At the DFT (PBE) level, HfWN2 in P-3m1 shows a V/N of 11 Å^3/atom.
According to DFT (PBE), CsRbBr2 in P4/mmm (3 + 3 superlattice) has a V/N of 40 Å^3/atom.
At the DFT (PBEsol) level, CuAgIn5Sn in P4mm (1 + 1 superlattice) shows a V/N of 22 Å^3/atom.
According to DFT (PBEsol), Ag2InSn in P2/m (3 + 3 superlattice) has a V/N of 21 Å^3/atom.